Crystal & Method & Result \\
\hline
orthorhombic magnesium silicon nitride (010)/pyroxene-type BiGaO$_3$(001) heterojunction & r2SCAN+rVV10 with HSE06 band edges & valence band lineup (MgSiN$_2$ measured from BiGaO$_3$) 0.208 eV; conduction band lineup (MgSiN$_2$ measured from BiGaO$_3$) 2.85 eV \\
Pm-3m TlCl(110) on Pbam Bi2Al4O9(001) & r2SCAN+rVV10 with HSE06 band edges & valence band lineup (TlCl measured from Bi$_2$Al$_4$O$_9$) 0.729 eV; conduction band lineup (TlCl measured from Bi$_2$Al$_4$O$_9$) -0.865 eV \\
tetragonal magnesium fluoride (101)/rhombohedral La$_4$Ti$_3$O$_{12}$(01$\bar{1}$2) heterojunction & r2SCAN+rVV10 with HSE06 band edges & valence band lineup (MgF$_2$ measured from La$_4$Ti$_3$O$_{12}$) -2.25 eV; conduction band lineup (MgF$_2$ measured from La$_4$Ti$_3$O$_{12}$) 2.89 eV \\
orthorhombic calcium chloride (100)/monoclinic boron carbide (010) heterojunction & r2SCAN+rVV10 with HSE06 band edges & valence band lineup (CaCl$_2$ measured from B$_4$C) -2.20 eV; conduction band lineup (CaCl$_2$ measured from B$_4$C) 1.06 eV \\